Computed values

Crystal & Space group & Case & Theory & V/N [Å³ per atom] \\
\hline
Sn₂Si₃Ge₅ & R3m & ε_[11̄00] = -4.5%, uniaxial & DFT-PBE & 24.5 \\
PtNi3Si4 & R3 & - & PET-MAD-S 1.6 (machine-learned potential) & 12.1 \\